Within HSE12s, ScInSi₂O₇ in Imma (-3% biaxial strain parallel to (001)) is found to have a calculated bandgap energy of 5.12 eV.
MgVO3 in Cmcm was studied in HSE06, where its calculated bandgap energy equals 4.05 eV.
SrCaY4O8 in Amm2 (-1.2% biaxial strain in the (001) plane) was studied in PBEsol, where its calculated bandgap energy equals 3.00 eV.
Ta₃Cr₂Mo₄ in P3̄m1 (uniaxially strained by +0.75% along [11̄00]) was studied in r2SCAN, where its calculated bandgap energy equals 0.00 eV.
C₂₆H₈Br₂F₁₄N₂O₄ in P1̄ (under 2 GPa pressure) was studied in PBE0, where its calculated bandgap energy equals 3.20 eV.
ordered In₀.₅Al₀.₅As₀.₅Sb₀.₅ in P2₁/m was studied in mBEEF, where its calculated bandgap energy equals 0.00 eV.
Within DD-r2SCANH, BeSc₂SiN₄ in I4̄2m is found to have a calculated bandgap energy of 3.17 eV.
SrCu₂Ga₂ in P4/nmm was studied in r2SCAN-L, where its calculated bandgap energy equals 0.00 eV.
Sc₄As₂Se₃ in C2/m was studied in HSE06, where its calculated bandgap energy equals 0.70 eV.
PbSnTe₂ in Amm2 was studied in HSE06, where its calculated bandgap energy equals 0.52 eV.
Within HSE06, Pd₇Cd in Fm3̄m is found to have a calculated bandgap energy of 0.00 eV.
Within HSE06, MgZnTe2 in Pmn21 (+3% uniaxial strain along [100]) is found to have a calculated bandgap energy of 2.47 eV.
Within r2SCAN+SOC, SrAuAs in P6̄m2 is found to have a calculated bandgap energy of 0.00 eV.
Within N12-SX, SnTiPtSe₆ in P3̄1m is found to have a calculated bandgap energy of 0.00 eV.
Within rev-vdW-DF2, As₂S₂Se in R3̄m (+1.5% biaxial strain parallel to (0001)) is found to have a calculated bandgap energy of 0.52 eV. In experiments on unstrained As2S2Se (amorphous), the optical gap is 2.1 eV.
Within PBEsol, chalcopyrite ZnSiP2 in I-42d is found to have a calculated bandgap energy of 1.17 eV. Experiment gives ZnSiP2 (I-42d) a band gap of 2.13 eV (77 K, pseudodirect or indirect, weak, E perpendicular to c, possibly defect-related, absorption).
Rb₃CoH₆ in Fm3̄m (-1.2% biaxial strain parallel to (111)) was studied in TASK, where its calculated bandgap energy equals 2.98 eV.
Within B3LYP+SOC, C₈H₁₄O₆Se₂ in P1̄ is found to have a calculated bandgap energy of 6.29 eV.
Within PBEsol+DMFT, RbCrTeO₆ in P312 (under 5 GPa pressure) is found to have a calculated bandgap energy of 0.00 eV.
A two-dimensional crystal of PbI₂ (strained -0.5% along both in-plane axes) was studied in HSE06@PBE, where its calculated bandgap energy equals 3.21 eV.
Within LDA, LaPdSi2 in Cmcm (+2.25% biaxial strain in the (001) plane) is found to have a calculated bandgap energy of 0.00 eV.
ordered Cs₂PdTe₁.₅Se₀.₅ in C2/m (Cm atomic arrangement with 0% mixed pairs) was studied in HSE06, where its calculated bandgap energy equals 1.79 eV.
Within vdW-DF2, Rb₂NbO₃F in I4mm is found to have a calculated bandgap energy of 1.60 eV.
Within r2SCANh, Ag₂HfTeO₆ in R3 is found to have a calculated bandgap energy of 2.14 eV.
Within HSE12, ordered Mg₀.₂₅Cd₀.₂₅Hg₀.₅Te in P3m1 is found to have a calculated bandgap energy of 1.03 eV.
Within r2SCAN, Zn₂Pb₂GeO₈ in C2/m is found to have a calculated bandgap energy of 0.78 eV.
Within HSE06, C15 PuNi₂ in Fd3̄m is found to have a calculated bandgap energy of 0.00 eV.
Within r2SCAN+D3(BJ), C5H3ClN2O2 in P1 (at 4 GPa) is found to have a calculated bandgap energy of 2.51 eV.
Li₂TlICl₂ in I4̄2m was studied in HSE06, where its calculated bandgap energy equals 3.95 eV.
Within AM05, α-Mg₂C₃ is found to have a calculated bandgap energy of 1.61 eV.
Al₅GaP₅As in Pmm2 was studied in GLLB-SC, where its calculated bandgap energy equals 2.53 eV.
Within B1WC, ordered ZnSe₀.₅Te₀.₅ in R3m is found to have a calculated bandgap energy of 1.49 eV. Experiment gives ZnSe0.5Te0.5 (alloy, F-43m) a band gap of 2.3 eV.